Computed values

We ran GGA-PBEsol on ordered In₀.₅Al₀.₅P₀.₂₅As₀.₇₅ (space group P-4m2) and found that its softest optical mode frequency at q = 0 (negative if unstable) is 54.90 cm⁻¹. We ran HSE06 hybrid DFT on Co₃Si (space group Pm-3m) (+0.75% biaxial strain parallel to (111)) and found that its softest optical mode frequency at q = 0 (negative if unstable) is 181.7 cm⁻¹. When Fe3S4 (space group Fd-3m) (at 5 GPa) is calculated with GGA-PBEsol (remark: doubtful), the softest optical mode frequency at q = 0 (negative if unstable) is -89.86 cm⁻¹. When GaAl₂B₂P₅ (space group R3m) is calculated with r2SCAN meta-GGA, the softest optical mode frequency at q = 0 (negative if unstable) is 75.49 cm⁻¹.